Simulation summary

crystal; symmetry; system; functional; remark; result
ScCu2Si2; I4/mmm; -; RPBE; +0.06 eV on another face; RPBE-calculated nitrogen adsorption energy ΔE_N* -0.52 eV
FeCo6; R-3; (0001) surface; RPBE; -; RPBE-calculated nitrogen adsorption energy ΔE_N* -0.27 eV
Co2AlSi2; P-3m1; -; RPBE; +0.14 eV on another face; RPBE-calculated nitrogen adsorption energy ΔE_N* 1.06 eV
Tb5Zn4In; P4/mmm; (110) surface; RPBE; -; RPBE-calculated nitrogen adsorption energy ΔE_N* -0.95 eV
MgAg2In; Fm-3m; (110) surface; RPBE; -; RPBE-calculated nitrogen adsorption energy ΔE_N* 1.46 eV
Heusler Ni2NbAl; -; (110) surface; RPBE; -; RPBE-calculated nitrogen adsorption energy ΔE_N* -1.71 eV
TmRu3B2; P6/mmm; (10-10) surface; RPBE; -; RPBE-calculated nitrogen adsorption energy ΔE_N* -1.22 eV
NaCu2Ga3; Cmcm; (100) surface; RPBE; relaxed again to a volume 8% larger than its try's; RPBE-calculated nitrogen adsorption energy ΔE_N* 0.53 eV
TiAsTe; Immm; -; RPBE; +0.95 eV on another face; RPBE-calculated nitrogen adsorption energy ΔE_N* 1.27 eV
Ru4AlGe3; R3; -; RPBE; −0.14 eV on another face; RPBE-calculated nitrogen adsorption energy ΔE_N* 0.35 eV
CaZn; Cmcm; (010) surface; RPBE; -; RPBE-calculated nitrogen adsorption energy ΔE_N* -0.68 eV
tetragonal WSi2; I4/mmm; (110) surface; RPBE; -; "RPBE-calculated nitrogen adsorption energy ΔE_N* -0.59 eV; RPBE-calculated oxygen adsorption energy ΔE_O* -0.65 eV; ΔE_N* − ΔE_O* (RPBE) 0.064 eV"
Sc3Mn2Ga6; Pnma; (011) surface; RPBE; -; RPBE-calculated nitrogen adsorption energy ΔE_N* -1.51 eV
Mg3Pt; P63cm; (11-20) surface; RPBE; -; RPBE-calculated nitrogen adsorption energy ΔE_N* 0.24 eV
h-TiAl2; -; (131) surface; RPBE; -; RPBE-calculated nitrogen adsorption energy ΔE_N* -1.63 eV
MnCo5Al4; P4/mmm; (110) surface; RPBE; -; RPBE-calculated nitrogen adsorption energy ΔE_N* -1.16 eV
BaFe2As2; I4/mmm; (001) surface, slab: large; RPBE; -; RPBE-calculated nitrogen adsorption energy ΔE_N* 1.23 eV
Mn11Sn8; Pnma; (100) surface; RPBE; -; RPBE-calculated nitrogen adsorption energy ΔE_N* -1.36 eV
Hf3ZrO; Cm; -; RPBE; -; RPBE-calculated nitrogen adsorption energy ΔE_N* -2.92 eV
Li2Y2Zn15; R-3m; (0001) surface; RPBE; -; RPBE-calculated nitrogen adsorption energy ΔE_N* -0.71 eV
Ca3RhGa3; C2/m; (20-1) surface; RPBE; -; RPBE-calculated nitrogen adsorption energy ΔE_N* -0.55 eV
Hf3AlO; Cmcm; -; RPBE; -; RPBE-calculated nitrogen adsorption energy ΔE_N* -2.40 eV
Mn5Co6Al; Cmmm; (100) surface, slab: large; RPBE; -; "RPBE-calculated nitrogen adsorption energy ΔE_N* -1.00 eV; RPBE-calculated oxygen adsorption energy ΔE_O* -0.91 eV; ΔE_N* − ΔE_O* (RPBE) -0.085 eV"
Gd2HfB4; C2/m; (001) surface; RPBE; -; RPBE-calculated nitrogen adsorption energy ΔE_N* -0.62 eV
HoCo2Ga3; Cmcm; (010) surface; RPBE; -; RPBE-calculated nitrogen adsorption energy ΔE_N* -0.12 eV
Sc4As3S; Cmmm; -; RPBE; -; RPBE-calculated nitrogen adsorption energy ΔE_N* 0.69 eV
Ti3WC4; R-3m; (01-18) surface; RPBE; -; RPBE-calculated nitrogen adsorption energy ΔE_N* 0.29 eV
Li3Ca2; R-3m; (0001) surface; RPBE; -; RPBE-calculated nitrogen adsorption energy ΔE_N* -1.29 eV
Pr4Ni3Zn; Pmm2; (001) surface; RPBE; -; RPBE-calculated nitrogen adsorption energy ΔE_N* -0.85 eV
Sc3SbSe2; C2/c; -; RPBE; -; RPBE-calculated nitrogen adsorption energy ΔE_N* 0.36 eV
Hf4MnZn3; P4/mmm; (001) surface; RPBE; -; RPBE-calculated nitrogen adsorption energy ΔE_N* -2.93 eV
ErNiP; P63/mmc; (10-14) surface; RPBE; -; RPBE-calculated nitrogen adsorption energy ΔE_N* -0.93 eV